Formula, Symmetry, System, experiment, Theory, Remark, Result
Cs2Cd3Nb2S9, "P1, no. 1", "gap: G0W0, wavelength: 589, thickness: 500", -, r2SCAN with independent particles and G0W0's gap, -, spread of the absorption onset energy E_onset between polarisations 0.07 eV; α at λ = 589 nm 0.00 per μm; theoretical maximum solar cell efficiency for a film 500 nm thick 0.8 %; high-frequency dielectric constant ε_∞ in the independent-particle approximation 4.44; Abbe coefficient 13.6
NiB2O4, "C2, no. 5", -, -, r2SCAN+U, -, mass density 4.18 g/cm³; ΔE vs. competing phases 47 meV per atom
CsMoBr3, P-6m2, -, -, r2SCAN+rVV10, the magnetic order is undecided, magnetic moment 0.0 μB/atom
MnNiSb2, P-3m1, -, -, r2SCAN, -, volume 19 Å^3/atom
KCoPdF6, P2/m, -, -, r2SCAN+U, -, mass density 4.01 g/cm³; ΔE vs. competing phases 68 meV per atom
NaAgC2, "P-6m2, no. 187", -, -, r2SCAN, -, magnetic moment 0.0 μB/atom
Nd2Si2O7, "C2/m, no. 12", temperature: 1200, -, "PET-OMat corrected by r2SCAN, by classical dynamics at 300 K", -, linear expansion coefficient α at 300 K from MD with a DFT-corrected force field 1.8 10⁻⁶/K
CuAuI2, "I-42d, no. 122", -, -, HSE06, -, calculated E_g (direct) 1.52 eV
β-BiI, -, -, -, r2SCAN+rVV10, -, mass density 6.89 g/cm³; ΔE vs. competing phases 12 meV per atom; cohesive energy E_c 2.33 eV/atom
CsS, "P-62m, no. 189", -, CsS (Immm): density 3.83 g/cm³, r2SCAN, -, mass density 3.40 g/cm³; ΔE vs. competing phases 8 meV per atom; cohesive energy E_c 2.94 eV/atom
PbBeMnO4, "Pnma, no. 62", -, -, r2SCAN+U, -, volume 12 Å^3/atom
Bi2Se3, Pbcn, no spin, "Bi2Se3 (R-3m): formation enthalpy -33.45 kcal/mol, or -0.2901 eV/atom (298 K, thermochemical measurement)", r2SCAN+rVV10, -, formation energy per atom -0.4 eV/atom
LaPdIn, P-62m, -, -, r2SCAN, -, volume 24 Å^3/atom
ordered KMgAs0.5P0.5, "P4/nmm, no. 129", -, -, r2SCAN+rVV10, -, calculated E_gap 2.0 eV
Lu2PtIn8, "P4/mmm, no. 123", no spin, -, r2SCAN, -, formation energy per atom -0.5 eV/atom
NiCuAl2, "P4/mmm, no. 123", -, -, r2SCAN, -, mass density 5.96 g/cm³; ΔE vs. competing phases 19 meV per atom; cohesive energy E_c 4.40 eV/atom; total DOS at the Fermi energy 0.22 per eV per atom